compound, space group, functional, result
francium protactinium arsenide FrPaAs2, "R-3m, No. 166", r2SCAN+rVV10, electron density of states mass 6.6 m_e; effective density of conduction states at 300 K 4.3e+20 per cm³; distance to the next conduction band 0.14 eV; hole mass 1.2 m_e; hole density of states mass 7.1 m_e; effective density of valence states at 300 K 4.8e+20 per cm³
K3PdHS2O6Cl2, "Cmc21, No. 36", r2SCAN, electron density of states mass 1.7 m_e; effective density of conduction states at 300 K 5.4e+19 per cm³; distance to the next conduction band 0.21 eV; hole mass 17 m_e; hole density of states mass 12 m_e; effective density of valence states at 300 K 1.1e+21 per cm³
titanium vanadium oxide Ti15VO24, "P1, No. 1", r2SCAN+U, electron density of states mass 9.3 m_e; effective density of conduction states at 300 K 7.1e+20 per cm³; distance to the next conduction band of its spin 0.01 eV; hole mass 29 m_e; hole density of states mass 9.9 m_e; effective density of valence states at 300 K 7.9e+20 per cm³
C8H16Au2N8Pt, "P-1, No. 2", r2SCAN+rVV10, electron density of states mass 1.8 m_e; effective density of conduction states at 300 K 6.1e+19 per cm³; distance to the next conduction band 0.23 eV; hole mass 0.44 m_e; hole density of states mass 3.7 m_e; effective density of valence states at 300 K 1.8e+20 per cm³
Re2OCl8, "C2/m, No. 12", r2SCAN+rVV10, electron density of states mass 5.8 m_e; effective density of conduction states at 300 K 3.5e+20 per cm³; distance to the next conduction band of its spin 0.22 eV; hole mass 7.2 m_e; hole density of states mass 7.0 m_e; effective density of valence states at 300 K 4.7e+20 per cm³
RbUBS4, "P21/m, No. 11", r2SCAN, electron density of states mass 3.4 m_e; effective density of conduction states at 300 K 1.6e+20 per cm³; distance to the next conduction band of its spin 0.10 eV; distance to the conduction bottom of the other spin 0.86 eV; hole mass 9.8 m_e; hole density of states mass 10 m_e
C16H22N10O10, "P-1, No. 2", r2SCAN+rVV10, electron density of states mass 14 m_e; effective density of conduction states at 300 K 1.4e+21 per cm³; distance to the next conduction band 0.10 eV; hole mass 44 m_e; hole density of states mass 19 m_e; effective density of valence states at 300 K 2.1e+21 per cm³
yttrium beryllium phosphide YBe3P3, "R-3, No. 148", r2SCAN, electron density of states mass 1.8 m_e; effective density of conduction states at 300 K 5.9e+19 per cm³; distance to the next conduction band 0.46 eV; hole mass 0.34 m_e; hole density of states mass 0.61 m_e; effective density of valence states at 300 K 1.2e+19 per cm³
cobalt scandium bromide CoSc7Br12, "R-3, No. 148", r2SCAN+rVV10, electron density of states mass 11 m_e; effective density of conduction states at 300 K 9.2e+20 per cm³; distance to the next conduction band 0.06 eV; hole mass 4.3 m_e; hole density of states mass 10 m_e; effective density of valence states at 300 K 8e+20 per cm³
KHoSiS4, P21, r2SCAN, electron density of states mass 2.3 m_e; effective density of conduction states at 300 K 8.8e+19 per cm³; distance to the next conduction band 0.38 eV; hole mass 2.0 m_e; hole density of states mass 3.7 m_e; effective density of valence states at 300 K 1.8e+20 per cm³
ordered Rb0.5Na0.5FeI4, "P-3, No. 147", r2SCAN+U+rVV10, electron density of states mass 13 m_e; effective density of conduction states at 300 K 1.1e+21 per cm³; distance to the next conduction band of its spin 0.00 eV; hole mass 4.1 m_e; hole density of states mass 5.2 m_e; effective density of valence states at 300 K 3e+20 per cm³
Er2UO6, Immm, r2SCAN, electron density of states mass 9.7 m_e; effective density of conduction states at 300 K 7.6e+20 per cm³; distance to the next conduction band 0.38 eV; hole mass 1.4 m_e; hole density of states mass 2.3 m_e; effective density of valence states at 300 K 8.8e+19 per cm³
TlPb2BrCl4, "C2/m, No. 12", r2SCAN+rVV10, electron density of states mass 0.56 m_e; effective density of conduction states at 300 K 1e+19 per cm³; distance to the next conduction band 0.42 eV; hole mass 1.3 m_e; hole density of states mass 1.4 m_e; effective density of valence states at 300 K 4.1e+19 per cm³
ordered KNaPS3, "C2/m, No. 12", r2SCAN+rVV10, electron density of states mass 1.2 m_e; effective density of conduction states at 300 K 3.5e+19 per cm³; distance to the next conduction band 0.44 eV; hole mass 2.1 m_e; hole density of states mass 4.3 m_e; effective density of valence states at 300 K 2.2e+20 per cm³
AgPuO(PO4), "C2/c, No. 15", r2SCAN, electron density of states mass 10 m_e; effective density of conduction states at 300 K 8.1e+20 per cm³; distance to the next conduction band of its spin 0.20 eV; distance to the conduction bottom of the other spin 1.30 eV; hole mass 5.5 m_e; hole density of states mass 9.8 m_e
Cs2Sc2ZrS6, C2/m, r2SCAN+rVV10, electron density of states mass 1.4 m_e; effective density of conduction states at 300 K 4.3e+19 per cm³; distance to the next conduction band 0.35 eV; hole mass 0.71 m_e; hole density of states mass 2.0 m_e; effective density of valence states at 300 K 7.3e+19 per cm³
Y2NBrCl2, "C2/m, No. 12", r2SCAN+rVV10, electron density of states mass 2.5 m_e; effective density of conduction states at 300 K 9.8e+19 per cm³; distance to the next conduction band 1.18 eV; hole mass 2.8 m_e; hole density of states mass 7.6 m_e; effective density of valence states at 300 K 5.2e+20 per cm³
MnH2Cl6, "C2/c, No. 15", r2SCAN+U+rVV10, electron density of states mass 6.2 m_e; effective density of conduction states at 300 K 3.8e+20 per cm³; distance to the next conduction band of its spin 0.00 eV; distance to the conduction bottom of the other spin 1.80 eV; hole mass 3.4 m_e; hole density of states mass 2.6 m_e
KPbBiCl6, P-31c, r2SCAN+rVV10, electron density of states mass 0.91 m_e; effective density of conduction states at 300 K 2.2e+19 per cm³; distance to the next conduction band 0.03 eV; hole mass 2.5 m_e; hole density of states mass 2.2 m_e; effective density of valence states at 300 K 8.4e+19 per cm³
Fr2V3O8, P4bm, r2SCAN+U, electron density of states mass 7.1 m_e; effective density of conduction states at 300 K 4.7e+20 per cm³; distance to the next conduction band of its spin 0.00 eV; distance to the conduction bottom of the other spin 0.05 eV; hole mass 7.7 m_e; hole density of states mass 6.3 m_e
ordered BeTe0.6Se0.4, "I-4m2, No. 119", r2SCAN, electron density of states mass 0.64 m_e; effective density of conduction states at 300 K 1.3e+19 per cm³; distance to the next conduction band 0.39 eV; hole mass 0.44 m_e; hole density of states mass 1.2 m_e; effective density of valence states at 300 K 3.4e+19 per cm³
C12H18Cl4N4Zn, P-1, r2SCAN+rVV10, electron density of states mass 6.5 m_e; effective density of conduction states at 300 K 4.1e+20 per cm³; distance to the next conduction band 0.09 eV; hole mass 14 m_e; hole density of states mass 6.5 m_e; effective density of valence states at 300 K 4.1e+20 per cm³
Li4PdP2S8, P-1, r2SCAN, electron density of states mass 3.3 m_e; effective density of conduction states at 300 K 1.5e+20 per cm³; distance to the next conduction band 1.17 eV; hole mass 1.7 m_e; hole density of states mass 1.8 m_e; effective density of valence states at 300 K 5.9e+19 per cm³
CsMnI2Br, I4cm, r2SCAN+U+rVV10, electron density of states mass 0.48 m_e; effective density of conduction states at 300 K 8.4e+18 per cm³; distance to the next conduction band of its spin 0.61 eV; hole mass 1.1 m_e; hole density of states mass 6.2 m_e; effective density of valence states at 300 K 3.8e+20 per cm³